Calculated properties

We ran HSE06+D3 on BiSbSe3 (space group C2/m) and found that its calculated bandgap energy is 1.05 eV. We ran DFT (PBEsol) on strontium pyroniobate (space group Cmc21) (uniaxially strained by -2.4% along [001], zero transverse strain) and found that its calculated bandgap energy is 2.60 eV. As measured, unstrained Sr2Nb2O7 (layered perovskite, Cmc21) has a band gap of 3.9 eV.